According to hybrid DFT (HSE06), AuAg3La4 [P4/mmm] (pressure: 1 GPa) has a theoretical band gap of 0.0 eV.
According to HISS, InCuCo [I4mm] has a theoretical band gap of 0.0 eV.
At the PBEsol+D3(BJ) level, Zn3Cd4MgTe8 [P3m1] shows a theoretical band gap of 0.6 eV.
According to TPSSh, 2H-NiBaO3 ((11-20) in-plane biaxial strain of -1%) has a theoretical band gap of 2.6 eV.
According to HSE12s, Sc4TaNbCo6 [I4/mmm] has a theoretical band gap of 0.0 eV.
According to evGW0@r2SCAN, C7H5P [Pc] has a theoretical band gap of 5.4 eV.
According to r2SCANh, C6H11NO2 [P-1] (uniaxial ε_[010] = +1.5%, ε⊥ = 0) (remark: doubtful: a label or description may not fit the structure that was computed) has a theoretical band gap of 6.3 eV.
At the B3LYP level, CO2 [P42/mnm] (at 2 GPa) shows a theoretical band gap of 8.7 eV.
At the DFT-PBEsol level, NiCo3Mn3 [I4mm] (remark: not the ground state) shows a theoretical band gap of 0.0 eV.
According to RS-DDH, TlRb2PO4 [Imm2] has a theoretical band gap of 6.3 eV.
At the hybrid DFT (HSE06) level, TaCr2MgO6 [R3] shows a theoretical band gap of 1.1 eV.
According to hybrid DFT (HSE06), PbCd3S3Te [R3m] has a theoretical band gap of 1.6 eV.
According to hybrid DFT (HSE06), YAP (AlYO3) (+1% equibiaxial strain in (001), other strain components zero) has a theoretical band gap of 7.5 eV.
According to mBEEF, NiCuMn2Se4 [P-42m] (remark: doubtful) has a theoretical band gap of 0.0 eV.
At the r2SCAN+rVV10 level, CrBiCl6 [C2] shows a theoretical band gap of 2.1 eV.
At the GW (G₀W₀@r2SCAN) level, GaBN2 [P-6m2] (at 4 GPa) shows a theoretical band gap of 2.3 eV.